{"formula": "TiN", "sg": "R3m", "xc": "r2SCAN meta-GGA", "abs. cross section per particle volume (small sphere in water, 400–700 nm) [μm²/μm³]": 21, "abs. cross section per particle volume (small sphere in water, 700–1350 nm) [μm²/μm³]": 3.8}
{"formula": "MgNiMn3O8", "sg": "R-3m", "xc": "r2SCAN+U", "cell volume per atom [Å³ per atom]": 10.8}
{"formula": "Mo4(P4O13)(PO4)(P2O7)", "sg": "P-1", "xc": "r2SCAN+U", "electron DOS effective mass [m₀]": 16, "effective density of states for electrons at T = 300 K [cm^-3]": 1.7e+21, "ΔE to next CB (same spin) [eV]": 0.00, "hole DOS effective mass [m₀]": 14, "effective density of states at the valence band edge at 300 K [cm^-3]": 1.3e+21, "spacing between the uppermost valence band and the next one of like spin [eV]": 0.00}
{"formula": "K3Cd2PuO6", "sg": "C2/m", "xc": "r2SCAN meta-GGA", "spacing between the uppermost valence band and the next one of like spin [eV]": 0.03}
{"formula": "MgPtZn", "sg": "Cmcm", "xc": "r2SCAN meta-GGA", "Bader partial charge averaged over Mg sites [e]": 1.60, "Bader partial charge averaged over Pt sites [e]": -1.85, "Bader partial charge averaged over Zn sites [e]": 0.24}
{"formula": "BaCa2MgPt", "sg": "P4/mmm", "xc": "r2SCAN meta-GGA", "G [GPa]": 17.1, "Young's modulus (Y) [GPa]": 43.6, "Poisson ratio": 0.27, "density [g cm⁻³]": 4.26, "inverse volume compressibility [GPa]": 32.3, "A^U": 0.77}
{"formula": "ScPd7Ge2", "sg": "I4/mmm", "xc": "r2SCAN meta-GGA", "ρλ figure of merit along the worst transport axis [×10⁻¹⁶ Ω m²]": 20.6}
{"formula": "Ti2RhCu", "sg": "P4/mmm", "xc": "r2SCAN meta-GGA", "average Bader volume per Ti atom [Å³]": 10.3, "average Bader volume per Rh atom [Å³]": 20.4, "average Bader volume per Cu atom [Å³]": 17.0}
{"formula": "MgZnMnO4", "sg": "Imma", "xc": "r2SCAN+U", "second-order elastic constant C44 [GPa]": 96.2, "second-order elastic constant C55 [GPa]": 108, "second-order elastic constant C66 [GPa]": 54.9}
{"formula": "CuCoSnS4", "sg": "Imma", "xc": "r2SCAN meta-GGA", "b-axis electron effective mass [m₀]": 0.63, "effective mass of electrons along the crystallographic a axis [m₀]": 0.72, "electron effective mass along c [m₀]": 0.79}
{"formula": "TaNi3", "sg": "P2_1/m", "xc": "r2SCAN meta-GGA", "imaginary part of the interband dielectric function at 3 eV": 25, "imaginary part of the interband dielectric function at 5 eV": 11}
{"formula": "YCrCl6", "sg": "C2", "xc": "r2SCAN+U+rVV10", "electron mass 6° off the [101] direction [m₀]": 1.9, "b-axis electron effective mass [m₀]": 7.2, "electron mass 4° off the [10−1] direction [m₀]": 33}